First-principles data

orthorhombic ordered Ge0.5Si0.5O2 in Cmmm, No. 65 by HSE03 → calculated VBM–CBM gap 4.4 eV